First-principles data

Sc₂Se₂Te, ultrathin sheet, biaxially strained in plane by +2.4%
functional: PBE+SOC
ionization potential: 5.56 eV

CdHgBr4, sheet
functional: DFT (PBE)
ionization potential: 7.08 eV

SnSSe, sheet
functional: r2SCAN meta-GGA
remark: doubtful
ionization potential: 6.71 eV

W2Te3S, sheet
functional: HSE06 hybrid DFT
remark: doubtful
ionization potential: 5.40 eV